DFT results

Within HSE06, RhNiCu3Al5 (P4mm) (+2% biaxial strain parallel to (100)) is found to have a computed band-gap energy of 0.00 eV.